{"formula": "Pt2 Sn1 Tl1", "sg": "#59", "xc": "r2SCAN", "mean Bader charge (Pt) [e]": -0.74, "mean Bader charge (Tl) [e]": 0.46, "mean Bader charge (Sn) [e]": 1.02}
{"formula": "O12 Ru3 Sr4", "sg": "#31", "xc": "r2SCAN", "mean Bader charge (Sr) [e]": 1.65, "mean Bader charge (Ru) [e]": 2.13, "mean Bader charge (O) [e]": -1.08}
{"formula": "Cu2 Hg1 Se4 Sn1", "sg": "#31", "xc": "r2SCAN+rVV10", "mean Bader charge (Cu) [e]": 0.43, "mean Bader charge (Hg) [e]": 0.40, "mean Bader charge (Sn) [e]": 1.21, "mean Bader charge (Se) [e]": -0.62}
{"formula": "SrHfTe3", "sg": "C2", "xc": "r2SCAN+rVV10", "mean Bader charge (Sr) [e]": 1.47, "mean Bader charge (Hf) [e]": 1.89, "mean Bader charge (Te) [e]": -1.12}
{"formula": "Ag3 Cl1 I2", "sg": "#156", "xc": "r2SCAN+rVV10", "mean Bader charge (Ag) [e]": 0.41, "mean Bader charge (I) [e]": -0.32, "mean Bader charge (Cl) [e]": -0.59}
{"formula": "As2 Au1 N1 Sr6", "sg": "#14", "xc": "r2SCAN+rVV10", "mean Bader charge (Sr) [e]": 1.32, "mean Bader charge (Au) [e]": -1.78, "mean Bader charge (As) [e]": -2.06, "mean Bader charge (N) [e]": -2.04}
{"formula": "As4 Na2 Sn1 Zn3", "sg": "#8", "xc": "r2SCAN", "mean Bader charge (Na) [e]": 0.85, "mean Bader charge (Zn) [e]": 0.54, "mean Bader charge (Sn) [e]": 0.77, "mean Bader charge (As) [e]": -1.02}
{"formula": "RbAs4F13", "sg": "I-4", "xc": "r2SCAN", "mean Bader charge (Rb) [e]": 0.95, "mean Bader charge (As) [e]": 2.08, "mean Bader charge (F) [e]": -0.71}
{"formula": "Ag1 Al1 Ti1", "sg": "#74", "xc": "r2SCAN", "mean Bader charge (Ti) [e]": 1.12, "mean Bader charge (Ag) [e]": -1.68, "mean Bader charge (Al) [e]": 0.56}
{"formula": "Sr5Ta4O15", "sg": "P-3m1", "xc": "r2SCAN", "mean Bader charge (Sr) [e]": 1.65, "mean Bader charge (Ta) [e]": 2.96, "mean Bader charge (O) [e]": -1.34}
{"formula": "La5CoAu2", "sg": "Pbam", "xc": "r2SCAN", "mean Bader charge (La) [e]": 1.07, "mean Bader charge (Co) [e]": -1.61, "mean Bader charge (Au) [e]": -1.86}
{"formula": "Ga1 N2 Zr3", "sg": "#194", "xc": "r2SCAN", "mean Bader charge (Ga) [e]": -1.13, "mean Bader charge (Zr) [e]": 1.68, "mean Bader charge (N) [e]": -1.95}